Calculated properties

Formula, Symmetry, System, Theory, Remark, ⁹¹Zr anisotropic hyperfine coupling constant b (A∥ = a + 2b) [MHz]
monoclinic ZrO₂, "P2₁/c, monoclinic", "Al_Zr–N_O center, charge +1, spin 1/2, on the O site with 3 Zr at a mean 2.09 Å, about C1 symmetry, nucleus: Zr with 7 O at 2.01 to 2.37 Å, 2.97 Å from the atom with the most spin", PBEsol on HSE06 geometries, this charge is never the stable one; the isotropic part lacks core polarization, -2.33
ZrHfO₄, "Pc, monoclinic", "Sc_Hf–Si_Hf center, polar orthorhombic phase, Hf and Zr in alternate (001) planes, charge 0, spin 1/2, about C1 symmetry, nucleus: Zr with 7 O at 2.01 to 2.50 Å, 2.5 Å from the atom with the most spin", PBEsol on HSE06 geometries, "a lower, rearranged state exists; the isotropic part lacks core polarization", -0.43